Simulation summary

Compound, Symmetry, Method, Remark, DOS within ~0.2 eV of EF [states/eV per atom]
NaAu3MnTe4, P-43m, r2SCAN+SOC, doubtful, 0.469